Calculated properties

formula, method, W_sep [J m-2], shortest nearest-neighbor distance across the interface [Å], dipole potential step across the interface [eV]
Zn2SnO4(010) (Imma) [spinel (110)] with a NdOBr(001) (P4/nmm) overlayer, r2SCAN+rVV10, 0.34, 3.06, -0.81